Computed values

[r²SCAN] Ir4Bi3SbSe4 [R3]: hole effective mass (harmonic mean over directions) = 0.368 m0, median of the optical transition energies = 3.033 eV, energy of mixing ΔE_mix (reference states: IrBiSe and IrSbSe, both in space group P213) = 3.955 meV per atom